Simulation summary

ZnO (P63mc) with Ti on 1.39% of the Zn sites (5.9×10²⁰ cm⁻³), periodic array of neutral dopants, at the undoped r2SCAN lattice, site symmetry 3m; r2SCAN (remark: not checked against measurements); mean radius R_1 of the first coordination shell of Ti 1.843 Å; smallest interatomic separation between Ti and its nearest neighbors (NN) 1.840 Å; longest bond length around Ti 1.844 Å; off-centre displacement of titanium 0.02 Å; average first-nearest-neighbor (1NN) distance at the host site prior to substitution 1.973 Å